Computed values

Compound	Case	Method	Remark	Adsorption energy, defined as E(adsorbate/surface) − E(surface) − E(free adsorbate) [eV]
SiH3(NMe2) adsorbed on bare α-quartz SiO2(0001), closed by siloxane bridges	non-dissociative adsorption, θ = 0.70 nm⁻²	ωB97M-V//r²SCAN+rVV10	not checked against measurements	-0.49
H2O on Si(100)-(2×1) bearing an OH–H pair on every dimer in the same-side (non-alternating) arrangement along the row	non-dissociative adsorption, θ = 0.85 nm⁻²	HSE06-D3//r²SCAN+rVV10	not checked against measurements	-0.66